formula	case	functional	remark	result
bare, unpassivated (-111) surface of the monoclinic polymorph of ZrO₂	surface Zr atom (bonded to 6 O, and to Si of the adsorbate; 0.9 Å below the adsorbate-free surface's top heavy atom) beside reacted Si2H6 (split into SiH3 (on O) and SiH3 (on Zr)), surface concentration Γ = 0.75 nm⁻²	r2SCAN on r2SCAN+rVV10 geometries	other products may be lower	ground-state Bader charge of Zr 2.53 e; QTAIM charge of Zr in the presence of the core hole, including the hole's charge 2.44 e
(111)-oriented CoSi₂ with a bare surface ending in the atomic planes Si, Co, Si	Zr atom (bonded to 4 N, and to 3 Co of the surface) of intact adsorbed Zr(NEtMe)4, surface concentration Γ = 0.91 nm⁻²	r2SCAN on r2SCAN+rVV10 geometries	-	ground-state Bader charge of Zr 2.11 e; QTAIM charge of Zr in the presence of the core hole, including the hole's charge 1.77 e; screening electrons gained by the adsorbate with the core hole (Bader count, which overstates charge transfer) 1.11
monoclinic ZrO₂(010) sandwiched between TiN(001) electrodes	Zr atom (bonded to 7 O at 2.01 to 2.52 Å; 5.4 Å into the monoclinic ZrO2(010) from the electrode's outer plane) in a stack	r2SCAN meta-GGA	one small model of the interface; the stack has a lower, rebuilt form; the stack's own moments are left out	ground-state Bader charge of Zr 2.64 e
one Zr atom on a free-standing 1H-MoS₂ monolayer with a top-bottom S vacancy pair at the closest possible separation	at its adsorption site	r2SCAN+rVV10	-	Zr Bader charge 1.34 e; Hirshfeld magnetic moment of Zr 0.00 μB; total magnetization 0 μB; shortest Zr-Mo distance 2.68 Å